SevenNet-l3i5 (machine-learned potential) run on cobalt tin oxide CoSnO3 (R32) finished: bulk modulus = 146 GPa
DFT (PBEsol) run on RuNiAgAl2 (I4mm) finished: bulk modulus = 166 GPa